DFT results

formula & space group & system & functional & remark & surface energy [J/m^2] \\
\hline
digold trioxide (Au$_{2}$O$_{3}$) & Fdd2 & (010)-oriented surface, 6.4 Å thick film & PBE & doubtful: it includes the strain energy of another functional's geometry & 1.1 \\